First-principles data

With r2SCAN with HSE06 band edges, we obtain for a CaGe/AlGaN2(000-1) stack (remark: this method failed its lab check) an electron barrier of 1.62 eV and a hole barrier of 2.57 eV.